{"formula": "Fe1 Ga1", "sg": "R-3m, #166", "case": "Si_{Fe} (site 1 of 3), 1 in 13", "xc": "DFT-PBEsol", "electronic DOS in a window of about ±0.4 eV centered on the Fermi energy [states/eV per atom]": 0.724, "spin polarization near the Fermi level [%]": -38.51, "total magnetic moment per cell [μ_B]": 19.98, "largest local magnetic moment (spin contribution) [μ_B]": 1.781}
{"formula": "N2 Ti4 Zn1", "sg": "Cmcm, #63", "case": "C_{i}^0, 42-atom cell, from the pure elements", "xc": "DFT (LDA)", "remark": "doubtful: it includes the strain energy of another functional's geometry", "energy of formation [eV]": 0.92}
{"formula": "Al3 Ga3 P1 Sb5", "sg": "Pmm2, #25", "case": "Sn_{Sb} (site 4 of 5), 1 in 10", "xc": "mBEEF", "remark": "doubtful: it includes the strain energy of another functional's geometry", "substitutional energy [eV]": 1.09}
{"formula": "SrCu2AsSb", "sg": "P4/nmm", "case": "Sn substituting for Sb, 1 in 8", "xc": "vdW-DF-C09", "electronic DOS in a window of about ±0.4 eV centered on the Fermi energy [states/eV per atom]": 0.350}